When neutral Co<sub>Mo</sub> in Co4 Mo1 Ta1 (space group F-43m) (periodic cell with 24 atoms) is calculated with PBEsol (remark: doubtful), the M<sub>tot</sub> per cell is 10.21 Bohr magnetons.